Calculated properties

When Na4NpO5 in I4/m is calculated with TASK, the largest atomic spin magnetic moment is 1.414 Bohr magnetons.